First-principles data

With HSE06, we obtain for vanadium replacing B in Al7BN8 (Cm) (alloy with ordered site occupancies) a minimum V–N interatomic distance in charge state +2 of 1.80 Å, a vanadium displacement from the lattice site in the +2 charge state of 0.09 Å, a minimum V–N interatomic distance in charge state +1 of 1.87 Å, a vanadium displacement from the lattice site in the +1 charge state of 0.13 Å, a minimum V–N interatomic distance in charge state 0 of 1.98 Å and a vanadium displacement from the lattice site in the 0 charge state of 0.16 Å.